Simulation summary

orthorhombic CoPtZn6 in Fmmm, #69; r²SCAN; principal component of the electric field gradient at the cobalt site: 6.16 ×10²¹ V/m²; EFG asymmetry parameter η at the Co site: 0.57; magnitude of CQ(Co): 62.6 MHz; max. NQR freq. (Co): 13.0 MHz
orthorhombic TiAlB4 in Immm, #71; r²SCAN; unscreened plasma frequency: 5.24 eV; rms band velocity at the Fermi level: 6.61 ×10⁵ m/s; resistivity–mean free path product (ρλ): 12.4 ×10⁻¹⁶ Ω m²; minimum plasma frequency: 3.81 eV; ħω_p (max): 5.92 eV; electrical resistivity times electron mean free path (ρ·λ) for transport along the best axis: 10.2 ×10⁻¹⁶ Ω m²